germanium-I, interstitial Au atom, 1×10²⁰ cm⁻³ of defects in the +1 charge state, neglecting phonon-carrier scattering by PBEsol (partly with r2SCAN force constants) + T-matrix and Boltzmann transport (remark: the same calculation in r2SCAN missed its lab check on dopants that give free carriers; the host's gap nearly or wholly closes in this functional; rough, as an atom is too loosely held to be harmonic; sensitive to a small gap between the defect's levels) => mean phonon-defect scattering rate (0.5 THz) 0.28 ns⁻¹, mean phonon-defect scattering rate (1 THz) 13 ns⁻¹, mean phonon-defect scattering rate (1.5 THz) 150 ns⁻¹, mean phonon-defect scattering rate (2 THz) 88 ns⁻¹, mean phonon-defect scattering rate (3 THz) 66 ns⁻¹, mean phonon-defect scattering rate (4 THz) 160 ns⁻¹
extra S atom at an interstitial site inside free-standing Janus monolayer WSSe in the 2H phase by r2SCAN+rVV10 => most stable charge with Fermi level in mid gap 0.00 e
the aqueous cleavage of the Si-O bond of Si(OH)2-O in the ring Si(OH)2O(SiH2O) (a cluster model of strained SiO2) by acid hydrolysis with H3O⁺, 3 further explicit waters, etchant at 1 mol/L, associative path by ωB97M-V/SMD//B3LYP-D4 (remark: this method missed its lab check; probably too high, as the hydronium must stay beside the bond) => Gibbs energy barrier at 25 °C (largest rise from the reactants or any minimum reached first) 49.8 kJ/mol, log10 of the Eyring rate per bond in s⁻¹ (25 °C, 1 mol/L of etchant) 4.1, log10 of the second-order Eyring rate constant per bond in L mol⁻¹ s⁻¹ (25 °C, dilute limit) 4.1
InGaZnO<sub>4</sub> quenched into the amorphous state at 270 K ps⁻¹, O atom (bonded to 2 In and 1 Zn; 3.08 Å from the defect) at an O vacancy holding one H (charge +1; as H on metal; the missing O was bonded to 2 In and 1 Ga; nearest metals Ga at 1.5 Å, In at 2.2 Å, In at 2.7 Å, Ga at 3.5 Å and Ga at 3.6 Å) by LAK on r2SCAN geometries (remark: such values missed their lab check; a learned potential made the glass) => quadrupole coupling C_Q of ¹⁷O 5.11 MHz
MoPt [Pmma], r2SCAN-optimized geometry with lattice parameters b < a < c by DFT (PBEsol) => product ρλ of resistivity and mean free path (constant mean free path, along a) 8.10 ×10⁻¹⁶ Ω m², product ρλ of resistivity and mean free path (constant mean free path, along b) 7.36 ×10⁻¹⁶ Ω m², product ρλ of resistivity and mean free path (constant mean free path, along c) 16.4 ×10⁻¹⁶ Ω m², product ρλ of resistivity and mean free path (constant mean free path, from the conductivity's mean over directions) 9.36 ×10⁻¹⁶ Ω m²
baddeleyite-type hafnium oxide, pair made of substitutional F on the O site and an interstitial F atom, charge -1, spin 1/2, on the O site with 3 Hf at a mean 2.08 Å, about C1 symmetry, nucleus: Hf with 6 O at 2.12 to 2.23 Å and 2 F at 2.30 to 2.65 Å, with the most spin by hybrid DFT (HSE06) (remark: hardly checked against measurements for such a metal; the orbital term is left out, and may be large; the isotropic part lacks core polarization) => isotropic ¹⁷⁷Hf hyperfine coupling a -14.4 MHz, axial ¹⁷⁷Hf hyperfine coupling b (A∥ = a + 2b) 6.90 MHz
AlN(10-10) surface with every topmost Al capped by one NH<sub>2</sub> and every topmost N by one H, Cl atom (bonded to Hf; one of 4 alike) of intact adsorbed HfCl4, surface concentration Γ = 1.08 nm⁻² by HSE06 ΔSCF on r2SCAN+rVV10 geometries (remark: its lab check passed, but had no case like this) => core-level Cl 2p3/2 binding energy (from the vacuum level of the adsorbate-free surface, calibrated to one measured line) 202.47 eV
isolated Mo adatom on single-layer MoS<sub>2</sub>, unreacted on the surface by DFT (PBEsol) (remark: the same calculation in r2SCAN+rVV10 missed its lab check) => binding energy against the free atom (positive if bound) 1.98 eV
AlMe3 adsorbed on β-Si3N4(0001) with 6.0 Cl and 6.0 NH per nm², coverage 0.67 per nm², reacted: split into AlC2H6Cl (with Cl from the surface, unbound) and CH3 (on Si), 1 Al-C bond opened by r2SCAN+rVV10 (remark: not checked against measurements; counts from the monomer, though the vapour can be largely dimers; other products may be lower) => reactive adsorption energy from the gas (negative if exothermic) -1.29 eV
LaI2 [I4/mmm], r2SCAN structure by HSE06 + Boltzmann transport with a constant mean free path (remark: not checked against measurements; without dispersion, so weakly bound layers or chains may lie too far apart) => transverse orbital magnetoresistance Δρ/ρ (averaged over three axes, with field times mean free path at 100 T nm) 0.26 %, transverse orbital magnetoresistance Δρ/ρ (averaged over three axes, with field times mean free path at 1000 T nm) 16 %, longitudinal orbital magnetoresistance Δρ/ρ (averaged over three axes, with field times mean free path at 100 T nm) 0.26 %, longitudinal orbital magnetoresistance Δρ/ρ (averaged over three axes, with field times mean free path at 1000 T nm) 16 %
gaseous Al(SiMe3)Cl, name: chloro(trimethylsilyl)aluminium by ωB97M-V//ωB97X-D3(BJ) (remark: not checked against measurements; unsure, as CCSD(T) disagrees) => adiabatic ionization energy (the cation is rearranged) 5.63 eV
Ga-Zn-O in the amorphous phase (Ga:Zn at. ratio 1:2), O atom (neighbours Zn at 1.89 Å (which has 3 O), Zn at 2.01 Å (4 O), Zn at 2.07 Å (4 O), Ga at 2.08 Å (4 O); 2.62 Å from the defect) at an O vacancy (charge +1; the missing O was bonded to 1 Ga and 3 Zn; nearest metals Ga at 1.9 Å, Zn at 2.2 Å, Zn at 2.3 Å, Zn at 2.5 Å and Zn at 3.5 Å) by DFT (r2SCAN) (remark: a learned potential made the glass; it may ionize in a larger cell; this form is never the stable one in HSE06) => net s spin on the atom (in its PAW sphere) 0.012 electrons, net p spin on the atom (in its PAW sphere) 0.043 electrons